Q: What does HSE give for Ag_Si in diamond cubic Si (charge -1, spin 1, about C3v symmetry, nucleus: Si with 4 Si at 2.36 Å, 5.94 Å from the atom with the most spin, mean of 6 alike) (remark: the ground state is unsure)?
A: The N↑ − N↓ in the atom's Voronoi cell is 0.033 electrons, the PAW-sphere s spin population of the atom is 0.003 electrons, the p-orbital spin population in the atom's PAW sphere is 0.013 electrons and the d-orbital spin population in the atom's PAW sphere is 0.001 electrons.

Task: estimate the ωB97M-V//r2SCAN+rVV10 result for BF3 on bare C-type (bixbyite) Y2O3(111) (adsorbed without dissociation, 0.52/nm²) (remark: not checked against measurements).
Answer: electronic adsorption energy ΔE_ads, exothermic negative -2.97 eV

Task: estimate the rev-vdW-DF2 result for cleavage of chlorine from surface-bound SiCl2F, with SiClF and Cl both staying adsorbed, on C54-TiSi2(111) terminated by silicon (remark: not checked against measurements).
Answer: reaction energy at infinite separation of the adsorbed species 0.14 eV

Q: What does LAK on r2SCAN geometries give for an O atom (bonded to 3 In and 1 Zn; to 2 In and 1 Zn without the defect; 2.51 Å from the defect) at interstitial H (charge -1; as H on metal; nearest metals In at 1.9 Å, In at 2.2 Å, Ga at 2.6 Å, Ga at 2.6 Å and Zn at 2.8 Å) in glassy InGaZnO4 (remark: such values missed their lab check; a learned potential made the glass; usually not the lowest form at this charge)?
A: The nuclear quadrupole coupling constant C_Q of ¹⁷O is 1.77 MHz.

Q: What does r²SCAN give for Mn_Co in CoSi2 (space group Fm-3m) (element-rich limits at μi = μi(pure element) or where a vacancy formation energy reaches zero, other compounds neglected) (remark: not checked against measurements)?
A: The solution energy of Mn under Co-rich conditions, relative to bulk Mn is 1.37 eV and the solution energy of Mn under Si-rich conditions, relative to bulk Mn is 0.14 eV.

Q: What does r2SCAN+rVV10 on rescaled r2SCAN geometries give for the Ar–vacancy complex in Rh (space group Fm-3m) (Ar adjacent to 12 Rh) (remark: not checked against measurements; the small cell strains the interstitial, raising its energy)?
A: The binding energy of interstitial argon to the vacancy excluding ZPE (positive for attraction) is 7.42 eV and the Eb(Ar–vacancy) for interstitial Ar (positive = bound, incl. r²SCAN ZPE) is 7.45 eV.

Task: estimate the r2SCAN+rVV10 result for unsupported defect-free hexagonal BL SiO2 carrying a single neon atom (at the saddle point for passage through the sheet).
Answer: highest harmonic wavenumber of the guest with the sheet frozen 227 cm^-1 and harmonic wavenumber ν̃ of the 2nd highest guest mode (rigid membrane) 195 cm^-1

Q: What does HSE give for Ni_i in 4H-SiC (space group P63mc) (4H polytype, charge +2, spin 1, about C3v symmetry, nucleus: Si with 4 C at 1.87 to 1.93 Å, 3.78 Å from the atom with the most spin, mean of 3 alike) (remark: the isotropic part lacks core polarization)?
A: The weakest principal silicon-29 hyperfine coupling is -4.09 MHz, the intermediate-magnitude principal value of the ²⁹Si hyperfine tensor is -4.35 MHz and the largest-magnitude principal value of the ²⁹Si hyperfine tensor is -7.24 MHz.